MnPt2Ge (space group No. 63) was studied in r²SCAN, where its platinum 5d density of states at the Fermi energy per eV per platinum atom equals 0.18, its manganese 3d density of states at the Fermi energy per eV per manganese atom equals 0.16, its germanium 4s density of states at the Fermi energy per eV per germanium atom equals 0.067 and its germanium 4p density of states at the Fermi energy per eV per germanium atom equals 0.25. Within r²SCAN, Au5Cu2 (space group No. 15) is found to have a copper 3d density of states at the Fermi energy per eV per copper atom of 0.11 and a gold 5d density of states at the Fermi energy per eV per gold atom of 0.083. Within r2SCAN+U+rVV10, TlMn3Br8 (space group R-3m) is found to have a thallium 6s density of states at the Fermi energy per eV per thallium atom of 1.16, a thallium 6p density of states at the Fermi energy per eV per thallium atom of 0.007, a manganese 3d density of states at the Fermi energy per eV per manganese atom of 0.024 and a bromine 4p density of states at the Fermi energy per eV per bromine atom of 0.22. Within r²SCAN, Ni2ThB2C (space group No. 139) is found to have a thorium 6d density of states at the Fermi energy per eV per thorium atom of 0.69, a thorium 5f density of states at the Fermi energy per eV per thorium atom of 0.31, a nickel 3d density of states at the Fermi energy per eV per nickel atom of 0.64, a boron 2p density of states at the Fermi energy per eV per boron atom of 0.24 and a carbon 2p density of states at the Fermi energy per eV per carbon atom of 0.096. Within r²SCAN, Bi2CoHf6 (space group No. 189) is found to have a hafnium 5d density of states at the Fermi energy per eV per hafnium atom of 0.63, a cobalt 3d density of states at the Fermi energy per eV per cobalt atom of 0.73, a bismuth 6s density of states at the Fermi energy per eV per bismuth atom of 0.004 and a bismuth 6p density of states at the Fermi energy per eV per bismuth atom of 0.043. Within r²SCAN, Al2InMg5 (space group No. 140) is found to have an indium 5s density of states at the Fermi energy per eV per indium atom of 0.061, an indium 5p density of states at the Fermi energy per eV per indium atom of 0.57 and an aluminum 3p density of states at the Fermi energy per eV per aluminum atom of 0.63. Within r²SCAN, Au3AgCa2 (space group No. 8) is found to have a calcium 3d density of states at the Fermi energy per eV per calcium atom of 0.26, a silver 4d density of states at the Fermi energy per eV per silver atom of 0.026 and a gold 5d density of states at the Fermi energy per eV per gold atom of 0.043. Within r²SCAN, Al6AuGd2Si4 (space group No. 166) is found to have a gadolinium 5d density of states at the Fermi energy per eV per gadolinium atom of 0.59, a gadolinium 4f density of states at the Fermi energy per eV per gadolinium atom of 0.044, a gold 5d density of states at the Fermi energy per eV per gold atom of 0.026, an aluminum 3p density of states at the Fermi energy per eV per aluminum atom of 0.13 and a silicon 3p density of states at the Fermi energy per eV per silicon atom of 0.12. In3Mg5K2 (space group No. 139) was studied in r²SCAN, where its indium 5s density of states at the Fermi energy per eV per indium atom equals 0.035 and its indium 5p density of states at the Fermi energy per eV per indium atom equals 0.78. IrNi6Cr (space group No. 139) was studied in r²SCAN, where its chromium 3d density of states at the Fermi energy per eV per chromium atom equals 1.06, its nickel 3d density of states at the Fermi energy per eV per nickel atom equals 1.32 and its iridium 5d density of states at the Fermi energy per eV per iridium atom equals 0.67. Within r2SCAN+U, MnSb2O6 (space group C2/m) is found to have a manganese 3d density of states at the Fermi energy per eV per manganese atom of 0.58, an antimony 5s density of states at the Fermi energy per eV per antimony atom of 0.017, an antimony 5p density of states at the Fermi energy per eV per antimony atom of 0.007 and an oxygen 2p density of states at the Fermi energy per eV per oxygen atom of 0.064. NiFe2ScC (space group No. 123) was studied in r²SCAN, where its scandium 3d density of states at the Fermi energy per eV per scandium atom equals 0.52, its iron 3d density of states at the Fermi energy per eV per iron atom equals 0.55, its nickel 3d density of states at the Fermi energy per eV per nickel atom equals 0.59 and its carbon 2p density of states at the Fermi energy per eV per carbon atom equals 0.20. Within r²SCAN, PtMn2Cr (space group No. 123) is found to have a chromium 3d density of states at the Fermi energy per eV per chromium atom of 0.17, a manganese 3d density of states at the Fermi energy per eV per manganese atom of 0.34 and a platinum 5d density of states at the Fermi energy per eV per platinum atom of 0.071. RhGe (rhodium germanide) (space group No. 62) was studied in r²SCAN, where its rhodium 4d density of states at the Fermi energy per eV per rhodium atom equals 0.52, its germanium 4s density of states at the Fermi energy per eV per germanium atom equals 0.052 and its germanium 4p density of states at the Fermi energy per eV per germanium atom equals 0.30. Within r2SCAN+U, Ce3HfO7 (space group Cmcm) is found to have a cerium 5d density of states at the Fermi energy per eV per cerium atom of 0.014, a cerium 4f density of states at the Fermi energy per eV per cerium atom of 4.08, a hafnium 5d density of states at the Fermi energy per eV per hafnium atom of 0.022 and an oxygen 2p density of states at the Fermi energy per eV per oxygen atom of 0.019. Sc2Pd3Cu3 (space group Pmmm) was studied in r²SCAN, where its scandium 3d density of states at the Fermi energy per eV per scandium atom equals 0.62, its palladium 4d density of states at the Fermi energy per eV per palladium atom equals 0.19 and its copper 3d density of states at the Fermi energy per eV per copper atom equals 0.17. Within r²SCAN, ZnIr2Sc2 (space group No. 15) is found to have a scandium 3d density of states at the Fermi energy per eV per scandium atom of 0.38, an iridium 5d density of states at the Fermi energy per eV per iridium atom of 0.25 and a zinc 3d density of states at the Fermi energy per eV per zinc atom of 0.012. Within r²SCAN, Ni8MnY3 (space group No. 160) is found to have an yttrium 4d density of states at the Fermi energy per eV per yttrium atom of 0.32, a manganese 3d density of states at the Fermi energy per eV per manganese atom of 0.22 and a nickel 3d density of states at the Fermi energy per eV per nickel atom of 0.55. Within r²SCAN, Zn2Pd9Ti (space group No. 123) is found to have a titanium 3d density of states at the Fermi energy per eV per titanium atom of 0.70, a palladium 4d density of states at the Fermi energy per eV per palladium atom of 0.86 and a zinc 3d density of states at the Fermi energy per eV per zinc atom of 0.014. Within r²SCAN, Ti3Nb2Ge3 (space group P63/mcm) is found to have a titanium 3d density of states at the Fermi energy per eV per titanium atom of 1.07, a niobium 4d density of states at the Fermi energy per eV per niobium atom of 0.77, a germanium 4s density of states at the Fermi energy per eV per germanium atom of 0.012 and a germanium 4p density of states at the Fermi energy per eV per germanium atom of 0.063. Within r²SCAN, Ta2WMo8 (space group C2/m) is found to have a tantalum 5d density of states at the Fermi energy per eV per tantalum atom of 0.35, a tungsten 5d density of states at the Fermi energy per eV per tungsten atom of 0.30 and a molybdenum 4d density of states at the Fermi energy per eV per molybdenum atom of 0.40. Within r²SCAN, Co5Pd (space group C2/m) is found to have a cobalt 3d density of states at the Fermi energy per eV per cobalt atom of 0.75 and a palladium 4d density of states at the Fermi energy per eV per palladium atom of 0.33. Within r²SCAN, AgScLa2 (space group No. 44) is found to have a lanthanum 5d density of states at the Fermi energy per eV per lanthanum atom of 1.25, a lanthanum 4f density of states at the Fermi energy per eV per lanthanum atom of 0.14, a scandium 3d density of states at the Fermi energy per eV per scandium atom of 1.34 and a silver 4d density of states at the Fermi energy per eV per silver atom of 0.092. Within r²SCAN, CuLa3Si2 (space group No. 62) is found to have a lanthanum 5d density of states at the Fermi energy per eV per lanthanum atom of 0.67, a lanthanum 4f density of states at the Fermi energy per eV per lanthanum atom of 0.056, a copper 3d density of states at the Fermi energy per eV per copper atom of 0.075 and a silicon 3p density of states at the Fermi energy per eV per silicon atom of 0.15. Within r2SCAN+rVV10, Ni2Se2BrCl (space group Pmm2) is found to have a nickel 3d density of states at the Fermi energy per eV per nickel atom of 0.38, a selenium 4p density of states at the Fermi energy per eV per selenium atom of 0.48, a bromine 4p density of states at the Fermi energy per eV per bromine atom of 0.17 and a chlorine 3p density of states at the Fermi energy per eV per chlorine atom of 0.15. Within r²SCAN, SnRh5Sc2B2 (space group No. 127) is found to have a scandium 3d density of states at the Fermi energy per eV per scandium atom of 0.21, a rhodium 4d density of states at the Fermi energy per eV per rhodium atom of 0.20, a tin 5s density of states at the Fermi energy per eV per tin atom of 0.036, a tin 5p density of states at the Fermi energy per eV per tin atom of 0.097 and a boron 2p density of states at the Fermi energy per eV per boron atom of 0.11. Within r²SCAN, SrLaMg2 (space group P4/mmm) is found to have a strontium 4d density of states at the Fermi energy per eV per strontium atom of 0.79, a lanthanum 5d density of states at the Fermi energy per eV per lanthanum atom of 1.22 and a lanthanum 4f density of states at the Fermi energy per eV per lanthanum atom of 0.15. Ag4PdLa5 (space group No. 123) was studied in r²SCAN, where its lanthanum 5d density of states at the Fermi energy per eV per lanthanum atom equals 1.17, its lanthanum 4f density of states at the Fermi energy per eV per lanthanum atom equals 0.13, its palladium 4d density of states at the Fermi energy per eV per palladium atom equals 0.22 and its silver 4d density of states at the Fermi energy per eV per silver atom equals 0.076. Ga4Au4La3 (space group No. 71) was studied in r²SCAN, where its lanthanum 5d density of states at the Fermi energy per eV per lanthanum atom equals 0.91, its lanthanum 4f density of states at the Fermi energy per eV per lanthanum atom equals 0.13, its gold 5d density of states at the Fermi energy per eV per gold atom equals 0.10, its gallium 4s density of states at the Fermi energy per eV per gallium atom equals 0.032 and its gallium 4p density of states at the Fermi energy per eV per gallium atom equals 0.63. Within r²SCAN, SnZn2La3 (space group No. 164) is found to have a lanthanum 5d density of states at the Fermi energy per eV per lanthanum atom of 1.23, a lanthanum 4f density of states at the Fermi energy per eV per lanthanum atom of 0.12, a zinc 3d density of states at the Fermi energy per eV per zinc atom of 0.012, a tin 5s density of states at the Fermi energy per eV per tin atom of 0.045 and a tin 5p density of states at the Fermi energy per eV per tin atom of 0.22. Within r²SCAN, Ta3Si2 (space group No. 127) is found to have a tantalum 5d density of states at the Fermi energy per eV per tantalum atom of 0.80 and a silicon 3p density of states at the Fermi energy per eV per silicon atom of 0.12. Within r²SCAN, TiZrSe (space group No. 129) is found to have a zirconium 4d density of states at the Fermi energy per eV per zirconium atom of 0.61, a titanium 3d density of states at the Fermi energy per eV per titanium atom of 0.63 and a selenium 4p density of states at the Fermi energy per eV per selenium atom of 0.071.